DFT results

* BaY2In2 in P4/mbm: r²SCAN minimum yttrium–indium bond distance d_min 3.22 Å, nearest-neighbour Ba–Ba distance 3.47 Å
* Sr5CaO6 in C2/m: r²SCAN minimum calcium–oxygen bond distance d_min 2.48 Å, minimum strontium–oxygen bond distance d_min 2.54 Å
* YCoIr in Imma: r²SCAN nearest-neighbour Co–Co distance 2.50 Å, minimum cobalt–iridium bond distance d_min 2.60 Å, minimum yttrium–cobalt bond distance d_min 2.95 Å
* C4H5ClN2O4 in P21/c: r²SCAN+rVV10 minimum hydrogen–nitrogen bond distance d_min 1.03 Å, minimum carbon–hydrogen bond distance d_min 1.08 Å, nearest-neighbour N–N distance 1.32 Å, minimum oxygen–chlorine bond distance d_min 1.45 Å
* Na2PrHoS4 in P2/m: r²SCAN minimum holmium–sulfur bond distance d_min 2.75 Å, minimum praseodymium–sulfur bond distance d_min 2.85 Å, minimum sodium–sulfur bond distance d_min 2.90 Å
* Au5Ge2 in C2/c: r²SCAN minimum gold–germanium bond distance d_min 2.53 Å
* Mg2Ni3Al9 in C2/c: r²SCAN minimum nickel–aluminum bond distance d_min 2.40 Å, minimum magnesium–aluminum bond distance d_min 2.84 Å
* Ti3V13 in Amm2: r²SCAN nearest-neighbour V–V distance 2.57 Å, minimum titanium–vanadium bond distance d_min 2.66 Å
* Rb3U2PuS6 in C2/m: r²SCAN+rVV10 minimum uranium–sulfur bond distance d_min 2.82 Å, minimum plutonium–sulfur bond distance d_min 2.83 Å, minimum rubidium–sulfur bond distance d_min 3.31 Å
* C30H26I2N6Pd in P-1: r²SCAN+rVV10 minimum hydrogen–carbon bond distance d_min 1.08 Å, nearest-neighbour N–N distance 1.31 Å, minimum nitrogen–carbon bond distance d_min 1.37 Å, nearest-neighbour C–C distance 1.39 Å, minimum palladium–carbon bond distance d_min 2.03 Å, minimum palladium–iodine bond distance d_min 2.63 Å
* NbW3 in P4/mmm: r²SCAN minimum niobium–tungsten bond distance d_min 2.77 Å, nearest-neighbour W–W distance 2.77 Å
* AgNO3 in R3c: r²SCAN minimum nitrogen–oxygen bond distance d_min 1.26 Å, minimum silver–oxygen bond distance d_min 2.41 Å